Computed values

formula & case & method & remark & stable charge state at the VBM of amorphous La₂O₃ [e] & q at E_F = E_CBM of amorphous La₂O₃ [e] \\
\hline
interstitial H near the interface of amorphous La2O3 on amorphous SiO2 & 1.6 Å into the amorphous La2O3 from interface 1, bonded to 1 La + 1 O at charge +1, bonded to 3 La at charge -1 & r²SCAN & one site in one model; shallow levels aren't counted; its depth differs with its charge & 1 & -1 \\